* 1T-NbTe2 (P-3m1): vdW-DF-cx total magnetic moment per atom 0.00 μ_B/atom
* BaIn2Te4 (Cccm): HSE E_form -0.95 eV per atom
* CsSrSiO3(OH) (P21): r²SCANh calculated minimum direct band gap 5.38 eV, calculated band gap in the presence of spin-orbit coupling 5.38 eV, density 4.00 g/cm3, formation energy ΔE_cp relative to the most competing phases 50 meV atom⁻¹
* Na3PO4 (Pmn21), (010) surface: r²SCAN+rVV10 surface energy γ 0.55 J/m^2